DFT results

LAK on r2SCAN geometries predicts that Zn2SnO4 (P4122) with Mo on 25% of the Sn sites (3.1×10²¹ cm⁻³) (periodic array of neutral dopants, at the undoped r2SCAN lattice, no spin-orbit coupling) (remark: not checked against measurements) has a mean position of the majority-spin Mo d resonance in the conduction band with respect to the valence band top of 2.79 eV, a bottom of the majority-spin Mo d level in the conduction band, above the valence band edge of 2.62 eV, a top of the spin-majority Mo d-derived band in the CB, measured from the VBM of 2.98 eV, an occupancy of the Mo d level in the conduction band, majority spin of 0.0 % and a Mo character of the majority spin Mo d-derived conduction-band level of 77 %.